Cs2SnCl3Br (space group I4mm, tetragonal) by B3LYP -> calculated band gap 2.68 eV
HgZn5S5Se (space group P3m1, trigonal) by HSE06 hybrid DFT -> formation energy -0.79 eV/atom
Cd3Mg3S2Se4 (space group P3m1, trigonal), -1% axial strain in the [11-20] direction by HSE06 hybrid DFT -> lattice constant a 4.227 Å, lattice constant c 20.57 Å, density 4.153 g/cm³, mean distance to the nearest neighbour 2.545 Å, shortest distance from Mg to its first shell of neighbours 2.441 Å, longest distance from Mg to its first shell of neighbours 2.581 Å
Y2Ni5Si2 (space group P4/mmm, tetragonal) by SevenNet-l3i5 (machine-learned potential) -> elastic constant C44 34.80 GPa, Poisson's ratio (Hill average) 0.384, longitudinal speed of sound in a polycrystal 4.947 km/s, transverse speed of sound in a polycrystal 2.150 km/s, elastic Debye temperature 293.7 K
HfRh5Ni2 (space group I4/mmm, tetragonal) by PET-OMat-S (machine-learned potential) (remark: without LO-TO splitting) -> highest zone-center phonon frequency 243 cm-1
CsPdC2N2Br (space group I4/mmm), at 8 GPa by GGA-PBEsol -> volume 19.9 Å³/atom
AgCuNiSn (space group Pmmm) by r2SCAN meta-GGA -> density of states within about 0.2 eV of the Fermi level 0.410 states/eV per atom, mean Fermi velocity 7.279 10⁵ m/s
Cs3AsF6 (space group Fm-3m) by SCAN+rVV10 -> formation energy -2.71 eV/atom
LaOs2In2B (space group P4/mmm, tetragonal) by GGA-PBEsol -> volume 18.4 Å³/atom
Pd2Cd (space group C2/m) by HSE06 hybrid DFT (remark: without LO-TO splitting) -> highest zone-center phonon frequency 192 cm-1
LiZrPdAl (space group P-43m, cubic) by PET-OMat-S (machine-learned potential) -> formation energy -0.51 eV/atom
ordered Si0.5Ge0.4Sn0.1 (space group Imm2, orthorhombic), +2.4% axial strain in the [001] direction by WC (remark: doubtful: the gap is so narrow that the bands may be crossed or inverted) -> calculated smallest direct gap 0.079 eV
MgWMn2B4 (space group Pmmm) by OFR2 -> volume 9.6 Å³/atom
Cd2Hg3S2Te3 (space group Cm, monoclinic) by r2SCAN meta-GGA -> volume 31.2 Å³/atom
CsTiI3 (space group P63/mmc) by GGA-PBEsol -> net magnetic moment 0.28 μB/atom
NaFeHfTe4 (space group Cm, monoclinic) by GGA-PBEsol -> density of states within about 0.2 eV of the Fermi level 0.489 states/eV per atom, spin polarisation near the Fermi level -59.35 %, largest spin moment on one atom 0.635 μB